Computed values

We ran r2SCAN meta-GGA on an O atom (bonded to 2 In and 1 Zn at 1.94 to 2.08 Å) in a-InGaZnO4 (cooling rate 3 K/ps) (defect-free, melt-quenched sample 2) (remark: such values missed their lab check; a learned potential made the glass) and found that its quadrupole coupling C_Q of ¹⁷O is 5.05 MHz and its field-gradient asymmetry η is 0.59. When an O atom (bonded to 2 In and 2 Zn; 2.83 Å from the defect) at an O vacancy holding one H (charge +1; as H on metal; the missing O was bonded to 1 In and 3 Zn; nearest metals Zn at 1.9 Å, Zn at 1.9 Å, Zn at 1.9 Å, In at 2.4 Å and Zn at 3.4 Å) in amorphous In-Ga-Zn-O (In:Ga:Zn = 1:1:4) is calculated with r2SCAN meta-GGA (remark: such values missed their lab check; a learned potential made the glass), the quadrupole coupling C_Q of ¹⁷O is -3.49 MHz and the field-gradient asymmetry η is 0.87. We ran LAK on r2SCAN geometries on an O atom (bonded to 3 In and 1 Zn; 2.72 Å from the defect) at interstitial H (charge +1; as a hydroxyl; nearest metals Zn at 2.3 Å, Zn at 2.5 Å, In at 2.5 Å, In at 2.7 Å and In at 2.9 Å) in amorphous In-Ga-Zn-O (In:Ga:Zn = 5:1:6) (remark: such values missed their lab check; a learned potential made the glass; the sign means little, as η is near 1) and found that its quadrupole coupling C_Q of ¹⁷O is 1.38 MHz. We ran r2SCAN meta-GGA on an O atom (bonded to 3 In; to 3 In and 1 Zn without the defect; 3.92 Å from the defect) at an O vacancy holding two H (charge 0; as two H on metals; the missing O was bonded to 3 In and 1 Zn; nearest metals In at 2.1 Å, In at 2.1 Å, In at 2.1 Å, In at 3.3 Å and In at 3.8 Å) in amorphous In-Ga-Zn-O (In:Ga:Zn = 4:1:1) (remark: such values missed their lab check; a learned potential made the glass; includes a lasting rearrangement of the glass) and found that its quadrupole coupling C_Q of ¹⁷O is 4.78 MHz and its field-gradient asymmetry η is 0.61. We ran r2SCAN meta-GGA on an O atom (bonded to 2 In, 1 Ga and 1 Zn; 3.39 Å from the defect) at interstitial H (charge +1; as a hydroxyl; nearest metals Zn at 2.5 Å, In at 2.5 Å, In at 2.6 Å, Ga at 2.7 Å and In at 3.1 Å) in amorphous In-Ga-Zn-O (In:Ga:Zn = 2:1:1) (remark: such values missed their lab check; a learned potential made the glass) and found that its quadrupole coupling C_Q of ¹⁷O is 3.21 MHz and its field-gradient asymmetry η is 0.38. We ran LAK on r2SCAN geometries on an O atom (bonded to 3 In and 1 Zn; 3.43 Å from the defect) at interstitial H (charge -1; as a hydroxyl; nearest metals Ga at 2.4 Å, Zn at 2.5 Å, Ga at 2.8 Å, Ga at 2.9 Å and In at 3.0 Å) in amorphous In-Ga-Zn-O (In:Ga:Zn = 4:2:3) (remark: such values missed their lab check; a learned potential made the glass; it may ionize in a larger cell; metals trap two of the electrons, and in HSE06 such forms are almost never as stable as charge +1; includes a lasting rearrangement of the glass) and found that its quadrupole coupling C_Q of ¹⁷O is 1.89 MHz. When an O atom (bonded to 1 In and 2 Ga; 3.56 Å from the defect) at an O vacancy (charge 0; the missing O was bonded to 1 In and 2 Ga; nearest metals In at 1.6 Å, Ga at 1.7 Å, Ga at 2.9 Å, In at 3.1 Å and Zn at 3.4 Å) in amorphous In-Ga-Zn-O (In:Ga:Zn = 1:2:1) is calculated with HSE06 on r2SCAN geometries (remark: such values missed their lab check; a learned potential made the glass; includes a lasting rearrangement of the glass), the quadrupole coupling C_Q of ¹⁷O is 5.18 MHz. We ran r2SCAN meta-GGA on an O atom (bonded to 1 In and 3 Zn; 2.70 Å from the defect) at interstitial H (charge -1; as H on metal; nearest metals Zn at 1.7 Å, Zn at 1.8 Å, In at 2.7 Å, Zn at 2.7 Å and Zn at 2.9 Å) in amorphous In-Zn oxide (In:Zn = 1:3) (remark: such values missed their lab check; a learned potential made the glass; usually not the lowest form at this charge) and found that its quadrupole coupling C_Q of ¹⁷O is 2.86 MHz and its field-gradient asymmetry η is 0.84. When an O atom (bonded to 1 In and 3 Zn; 3.02 Å from the defect) at an O vacancy (charge +2; the missing O was bonded to 1 In and 3 Zn; nearest metals Zn at 1.9 Å, In at 2.1 Å, Zn at 2.2 Å, Zn at 3.1 Å and Zn at 3.2 Å) in amorphous In-Zn oxide (In:Zn = 1:1) is calculated with r2SCAN meta-GGA (remark: such values missed their lab check; a learned potential made the glass), the quadrupole coupling C_Q of ¹⁷O is 1.46 MHz and the field-gradient asymmetry η is 0.78. When an O atom (bonded to 4 Zn; 3.04 Å from the defect) at interstitial H (charge -1; as H on metal; nearest metals Zn at 1.7 Å, Zn at 1.7 Å, Zn at 2.8 Å, Ga at 2.8 Å and Zn at 3.1 Å) in amorphous Ga-Zn-O with Ga:Zn = 1:2 is calculated with LAK on r2SCAN geometries (remark: such values missed their lab check; a learned potential made the glass; usually not the lowest form at this charge; the sign means little, as η is near 1), the quadrupole coupling C_Q of ¹⁷O is -3.05 MHz. When an O atom (bonded to 2 In and 1 Ga; 2.86 Å from the defect) at an O vacancy holding one H (charge -1; as H on metal; the missing O was bonded to 3 In; nearest metals In at 1.6 Å, In at 2.1 Å, Ga at 3.1 Å, In at 3.5 Å and In at 3.6 Å) in amorphous In-Ga oxide (In:Ga = 1:1) is calculated with LAK on r2SCAN geometries (remark: such values missed their lab check; a learned potential made the glass; it may ionize in a larger cell; metals trap two of the electrons, and in HSE06 such forms are almost never as stable as charge +1), the quadrupole coupling C_Q of ¹⁷O is 4.62 MHz. We ran LAK on r2SCAN geometries on an O atom (bonded to 2 Ga and 1 Zn; 3.10 Å from the defect) at an O vacancy holding one H (charge -1; as H on metal; the missing O was bonded to 2 Ga and 1 Zn; nearest metals Zn at 1.2 Å, Ga at 1.8 Å, Ga at 2.2 Å, Zn at 3.1 Å and Zn at 3.6 Å) in amorphous In-Ga-Zn-O (In:Ga:Zn = 1:3:2) (remark: such values missed their lab check; a learned potential made the glass; metals trap two of the electrons, and in HSE06 such forms are almost never as stable as charge +1; includes a lasting rearrangement of the glass) and found that its quadrupole coupling C_Q of ¹⁷O is 3.68 MHz. When an O atom (bonded to 4 In at 2.15 to 2.37 Å) in non-crystalline In2O3 (defect-free, melt-quenched sample 2) is calculated with r2SCAN with semicore states (remark: such values missed their lab check; a learned potential made the glass), the quadrupole coupling C_Q of ¹⁷O is -1.33 MHz. When an O atom (bonded to 1 Ga and 3 Zn; 3.19 Å from the defect) at interstitial H (charge -1; as a hydroxyl; nearest metals Zn at 2.4 Å, Zn at 2.5 Å, Zn at 2.6 Å, In at 2.8 Å and Zn at 3.1 Å) in amorphous In-Ga-Zn-O (In:Ga:Zn = 1:1:2) is calculated with HSE06 on r2SCAN geometries (remark: such values missed their lab check; a learned potential made the glass; it may ionize in a larger cell; metals trap two of the electrons, and in HSE06 such forms are almost never as stable as charge +1), the quadrupole coupling C_Q of ¹⁷O is 4.03 MHz. When an O atom (bonded to 1 In, 1 Ga and 2 Zn; 2.81 Å from the defect) at an O vacancy (charge +2; the missing O was bonded to 1 Ga and 3 Zn; nearest metals Ga at 2.1 Å, Zn at 2.2 Å, Zn at 2.3 Å, Zn at 2.7 Å and Zn at 3.2 Å) in amorphous In-Ga-Zn-O (In:Ga:Zn = 2:1:2) is calculated with r2SCAN meta-GGA (remark: such values missed their lab check; a learned potential made the glass; includes a lasting rearrangement of the glass), the quadrupole coupling C_Q of ¹⁷O is -2.58 MHz and the field-gradient asymmetry η is 0.66. We ran r2SCAN meta-GGA on an O atom (bonded to 1 In, 1 Ga and 1 Zn at 1.87 to 2.16 Å) in amorphous In-Ga-Zn-O (In:Ga:Zn = 3:1:2) (defect-free, melt-quenched sample 6) (remark: such values missed their lab check; a learned potential made the glass) and found that its quadrupole coupling C_Q of ¹⁷O is 2.99 MHz and its field-gradient asymmetry η is 0.39. We ran HSE06 on r2SCAN geometries on an O atom (bonded to 1 In and 3 Zn; 3.21 Å from the defect) at interstitial H (charge -1; as a hydroxyl; nearest metals Ga at 2.3 Å, Zn at 2.4 Å, Zn at 2.7 Å, Zn at 2.8 Å and In at 3.0 Å) in amorphous In-Ga-Zn-O (In:Ga:Zn = 1:3:6) (remark: such values missed their lab check; a learned potential made the glass; metals trap two of the electrons, and in HSE06 such forms are almost never as stable as charge +1) and found that its quadrupole coupling C_Q of ¹⁷O is -2.71 MHz. When an O atom (neighbours Ga at 1.86 Å (which has 4 O), In at 2.08 Å (5 O), In at 2.15 Å (6 O); 2.49 Å from the defect) at interstitial H (charge -1; as H on metal; nearest metals In at 1.8 Å, Ga at 2.0 Å, Ga at 2.6 Å, Zn at 2.8 Å and In at 3.4 Å) in amorphous In-Ga-Zn-O (In:Ga:Zn = 5:1:3) is calculated with HSE06 on r2SCAN geometries (remark: such values missed their lab check; a learned potential made the glass; usually not the lowest form at this charge), the quadrupole coupling C_Q of ¹⁷O is 5.73 MHz and the field-gradient asymmetry η is 0.31. When an O atom (bonded to 2 In and 3 Zn at 2.09 to 2.37 Å) in amorphous In-Zn-O with In:Zn = 2:1 (defect-free, melt-quenched sample 1) is calculated with r2SCAN meta-GGA (remark: such values missed their lab check; a learned potential made the glass), the quadrupole coupling C_Q of ¹⁷O is -1.25 MHz and the field-gradient asymmetry η is 0.72. We ran r2SCAN meta-GGA on an O atom (bonded to 2 In, 1 Ga and 1 Zn; 3.65 Å from the defect) at interstitial H (charge -1; as a hydroxyl; nearest metals Ga at 2.3 Å, Zn at 2.5 Å, Ga at 2.6 Å, In at 2.8 Å and In at 2.8 Å) in amorphous In-Ga-Zn-O (In:Ga:Zn = 3:2:1) (remark: such values missed their lab check; a learned potential made the glass; metals trap two of the electrons, and in HSE06 such forms are almost never as stable as charge +1; includes a lasting rearrangement of the glass) and found that its quadrupole coupling C_Q of ¹⁷O is 3.10 MHz and its field-gradient asymmetry η is 0.20. We ran HSE06 on r2SCAN geometries on an O atom (bonded to 2 In and 1 Zn; 2.76 Å from the defect) at an O vacancy (charge 0; the missing O was bonded to 2 In and 2 Zn; nearest metals In at 1.8 Å, Zn at 2.0 Å, Zn at 2.1 Å, In at 2.4 Å and Zn at 3.2 Å) in amorphous In-Ga-Zn-O (In:Ga:Zn = 3:1:1) (remark: such values missed their lab check; a learned potential made the glass) and found that its quadrupole coupling C_Q of ¹⁷O is -3.19 MHz. We ran r2SCAN meta-GGA on an O atom (bonded to 3 Ga; 2.74 Å from the defect) at an O vacancy holding one H (charge -1; as H on metal; the missing O was bonded to 1 In and 2 Ga; nearest metals Ga at 1.9 Å, In at 2.0 Å, Ga at 2.4 Å, Ga at 3.4 Å and Ga at 3.6 Å) in amorphous In-Ga-O with In:Ga = 1:5 (remark: such values missed their lab check; a learned potential made the glass; metals trap two of the electrons, and in HSE06 such forms are almost never as stable as charge +1) and found that its quadrupole coupling C_Q of ¹⁷O is 6.41 MHz and its field-gradient asymmetry η is 0.36. When an O atom (bonded to 3 Ga; 3.95 Å from the defect) at interstitial H (charge -1; as a hydroxyl; nearest metals Zn at 2.6 Å, Zn at 2.6 Å, Zn at 2.6 Å, Zn at 2.7 Å and Zn at 2.7 Å) in amorphous Ga-Zn oxide (Ga:Zn = 2:1) is calculated with r2SCAN meta-GGA (remark: such values missed their lab check; a learned potential made the glass; metals trap two of the electrons, and in HSE06 such forms are almost never as stable as charge +1; includes a lasting rearrangement of the glass), the quadrupole coupling C_Q of ¹⁷O is 4.64 MHz and the field-gradient asymmetry η is 0.34. When an O atom (bonded to 2 Ga and 1 Zn; 3.07 Å from the defect) at interstitial H (charge -1; as H on metal; nearest metals Zn at 1.7 Å, Zn at 1.8 Å, Ga at 2.5 Å, Zn at 3.1 Å and Ga at 3.3 Å) in amorphous Ga-Zn-O with Ga:Zn = 1:1 is calculated with r2SCAN meta-GGA (remark: such values missed their lab check; a learned potential made the glass; usually not the lowest form at this charge), the quadrupole coupling C_Q of ¹⁷O is 5.53 MHz and the field-gradient asymmetry η is 0.64.